First-principles data

crystal  symmetry  system  theory  result
B2 Ga2 Lu1 Y3  Cm  -  GGA-PBEsol  calculated energy band gap 0.00 eV
Au1 Zn5  P-62m  (0001)-plane biaxial strain: -0.5%  HSE  lowest zone-centre optic mode frequency (negative when imaginary) 85.95 cm⁻¹
MgPtCu4  F-43m  -  r²SCAN  calculated energy band gap 0.00 eV
ordered BeTe0.25Se0.75  Amm2  -  AM05  calculated energy band gap 2.29 eV
Nb6 Pt1 Rh1  Pm-3  -  r²SCAN  calculated energy band gap 0.00 eV
Ba1 Pt1 Zn1  P63/mmc  -  HSE  ΔHf -0.72 eV/atom
Bi2 O6 Pd1 Sr1  R3  -  r2SCAN+D3(BJ)-ATM  lowest zone-centre optic mode frequency (negative when imaginary) 62.60 cm⁻¹; average high-frequency dielectric constant 6.967; polarization-averaged long-wavelength refractive index 2.639
Cl1 O6 Rb2 Sc1  Fm-3m  -  HSE  volume per atom 11.7 Å³/atom